Formula; Symmetry; Case; Method; Remark; Result
CuIn2S2Se2; C2; -; N12; -; electronic density of states near the Fermi level (within about 0.4 eV) 0.665 states/eV per atom
SrIr₂Si₂; I4/mmm, #139; neutral N interstitial defect (Nᵢ), 25-atom cell; HSE06; -; electronic density of states near the Fermi level (within about 0.4 eV) 0.239 states/eV per atom
MgPt₇Ge₂Bi₂; Fmmm, #69; -; HSE06; -; electronic density of states near the Fermi level (within about 0.4 eV) 0.406 states/eV per atom
Ca2Pd3Si; R-3m; Ge substituting for Si, 12.5% Ge; r2SCAN+SOC; -; electronic density of states near the Fermi level (within about 0.4 eV) 0.340 states/eV per atom
LaTa2N4; Cmcm; -; HSE06; -; electronic density of states near the Fermi level (within about 0.4 eV) 0.136 states/eV per atom
Ni₅Al; Cmmm, #65; Au substituting for Ni (Au_Ni) (site 2 of 3), 1 in 30; AM05; -; "electronic density of states near the Fermi level (within about 0.4 eV) 1.280 states/eV per atom; degree of spin polarisation around EF -21.67 %; total spin moment per cell 6.182 μ_B; max. atomic spin moment ms 0.252 μ_B"
Y₂Rh₃GaGe₄; P4̄m2, #115; neutral Rh vacancy (V_Rh) (4-fold site), 30-atom cell; r²SCAN; -; electronic density of states near the Fermi level (within about 0.4 eV) 0.421 states/eV per atom
Y₈CN₃; R3̄m, #166; Hf substituting for Y (Hf_Y) (next to 3 N), 1 in 32; MVS; -; electronic density of states near the Fermi level (within about 0.4 eV) 0.573 states/eV per atom
La₂RuPt₃P₄; P4̄m2, #115; neutral La vacancy (V_La), 30-atom cell; r²SCAN; -; electronic density of states near the Fermi level (within about 0.4 eV) 0.510 states/eV per atom
YIrZn; P31m; neutral Y interstitial, 27-atom cell; r²SCAN; doubtful: a label or description may not fit the structure that was computed; electronic density of states near the Fermi level (within about 0.4 eV) 0.507 states/eV per atom
LuCo₂Ge₂; I4/mmm, #139; -; PBEsol; -; electronic density of states near the Fermi level (within about 0.4 eV) 0.654 states/eV per atom
La₂Pt₄NiGa₃; P4̄m2, #115; neutral Ni on the Pt site (Ni_Pt) (site 3 of 3), 30-atom cell; PBEsol; -; electronic density of states near the Fermi level (within about 0.4 eV) 0.611 states/eV per atom
MoN; P3m1, #156; -; PBEsol; -; electronic density of states near the Fermi level (within about 0.4 eV) 0.545 states/eV per atom
Y₂CoZn; Fm3̄m, #225; Cu substituting for Co (Cu_Co), 1 in 8; HSE06; -; electronic density of states near the Fermi level (within about 0.4 eV) 0.516 states/eV per atom
Pt₆ZnSb; P4/mmm, #123; Ag substituting for Pt (Ag_Pt) (next to 8 Pt, 2 Sb and 2 Zn), 1 in 24; vdW-DF2; -; electronic density of states near the Fermi level (within about 0.4 eV) 0.586 states/eV per atom
HfZrTiNi4P4; Pm; -; BEEF-vdW; doubtful: the average over energy may be far from the value at the Fermi level itself, and can even change the other way; electronic density of states near the Fermi level (within about 0.4 eV) 0.394 states/eV per atom